ZnAl2Te4 (P-42m) by HSE06 => theoretical smallest direct gap 2.313 eV
rhombohedral Sr2AuN (R3m) by mTASK (remark: doubtful) => hole mass (harmonic mean over directions) 3.373 m_e